Within r²SCAN shifted to the HSE06 gap, Na3VO2S2 in Pbca is found to have a static refractive index n(0) of 2.00, an electronic part of the relative permittivity (εel) of 3.99, a refractive index at 589 nm of 2.11, a double refraction at long wavelengths of 0.151, a birefringence at 589 nm of 0.222 and a Vd of 10.

hexagonal K2CaSi2O5(CO3) in P6322, no. 182 was studied in r²SCAN shifted to the HSE06 gap, where its static refractive index n(0) equals 1.56, its electronic part of the relative permittivity (εel) equals 2.43, its refractive index at 589 nm equals 1.57, its double refraction at long wavelengths equals 0.042, its birefringence at 589 nm equals 0.044 and its Vd equals 73.